DFT-r2SCAN predicts that SiSn (R-3m) has a DOS within ~0.4 eV of EF of 0.211 states/eV per atom.
DFT-PBE gives a substitutional Bi impurity at the Sn site in a sheet of SnPtSe₄ (x_Bi = 25%) a DOS within ~0.4 eV of EF of 0.155 states/eV per atom.
DFT-PBEsol gives Ni substituting for Rh (site 2 of 4) in RhCo2 (P3m1) (25% Ni) (remark: doubtful) a DOS within ~0.4 eV of EF of 1.148 states/eV per atom and a total spin magnetic moment of the cell of 15.68 μ_B.
DFT-PBEsol predicts that orthorhombic CoNiAsP (Pmm2) has a DOS within ~0.4 eV of EF of 0.584 states/eV per atom.
DFT-r2SCAN predicts that monoclinic NiAgCu₂ (P2₁/m) has a DOS within ~0.4 eV of EF of 0.569 states/eV per atom.
DFT (LDA) gives a substitutional In impurity at the Sn site in rhombohedral Au₅Sn (R32) (site fraction 1/4) (remark: doubtful) a DOS within ~0.4 eV of EF of 0.287 states/eV per atom.
GFN1-xTB (tight binding) gives a substitutional Sb impurity at the Se site in 1T-titanium diselenide (site fraction 1/18) (remark: doubtful: it relaxed to a cell whose proportions differ from the given one's by over 8%) a DOS within ~0.4 eV of EF of 1.009 states/eV per atom.
DFT-PBEsol predicts that a neutral N monovacancy (site 4 of 5) in orthorhombic Zr₂TaNb₅N₅ (Pmm2) (cell size N_atoms = 26) has a DOS within ~0.4 eV of EF of 0.606 states/eV per atom.
vdW-DF-cx predicts that neutral interstitial O in rutile ruthenium oxide (cell size N_atoms = 24) has a DOS within ~0.4 eV of EF of 0.655 states/eV per atom.
r²SCAN+SOC predicts that a neutral S monovacancy (next to 3 W) in trigonal NbWS₂Se₂ (P3m1) (cell size N_atoms = 24) has a DOS within ~0.4 eV of EF of 0.413 states/eV per atom.
DFT-PBE predicts that a neutral Se monovacancy (site 1 of 3) in a sheet of TaSn₂S₃Se₃ (cell size N_atoms = 27) has a DOS within ~0.4 eV of EF of 0.244 states/eV per atom.
DFT-PBE gives rhombohedral Ti₃HfCN₃ (R3m) a DOS within ~0.4 eV of EF of 0.364 states/eV per atom.
DFT-PBE gives hexagonal EuAg₅ (P6/mmm) (remark: doubtful) a DOS within ~0.4 eV of EF of 0.950 states/eV per atom and a spin polarization ratio near the Fermi energy of 56.66 %.
DFT (LDA) predicts that Mo3Ru (Fm-3m) has a DOS within ~0.4 eV of EF of 1.337 states/eV per atom.
r²SCAN+rVV10 gives hexagonal TaInSe₂ (P6̄m2) a DOS within ~0.4 eV of EF of 0.388 states/eV per atom.
PBE+D3(BJ) gives HfZrSe2Te2 (Pm) a DOS within ~0.4 eV of EF of 0.248 states/eV per atom.
rSCAN predicts that P substituting for N (next to 3 Hf and 3 Zr) in HfZr2CN2 (P3m1) (25% P) has a DOS within ~0.4 eV of EF of 0.271 states/eV per atom.
DFT (LDA) gives V substituting for Hf in AlB2-type HfB2 (P6/mmm) (1 in 8) a DOS within ~0.4 eV of EF of 0.173 states/eV per atom.
LAK gives BaSr4 (R-3m) a DOS within ~0.4 eV of EF of 1.173 states/eV per atom.
PBE+D3(BJ) predicts that a substitutional Cl impurity at the Se site in trigonal ordered HfSe₀.₅Te₁.₅ (P3m1) (site fraction 1/4) has a DOS within ~0.4 eV of EF of 0.465 states/eV per atom.
DFT-PBEsol gives rhombohedral SrCaZr₂Al₈ (R3m) a DOS within ~0.4 eV of EF of 0.478 states/eV per atom.
DFT-PBEsol predicts that tetragonal TaWCo₆ (P4/mmm) (at a (001) biaxial strain of -3.6%) has a DOS within ~0.4 eV of EF of 0.891 states/eV per atom.
DFT-r2SCAN predicts that Hf substituting for Ta in TiTaAl6 (P4/mmm) (1 in 4) has a DOS within ~0.4 eV of EF of 0.311 states/eV per atom.
DFT-PBE gives a neutral Se monovacancy in trigonal TaWS₃Se (P3m1) (cell size N_atoms = 24) a DOS within ~0.4 eV of EF of 0.406 states/eV per atom.